First-principles data

The (100) surface of AgAsSe (Pnma) was studied in r2SCAN+rVV10, where its surface energy γ equals 0.37 J/m².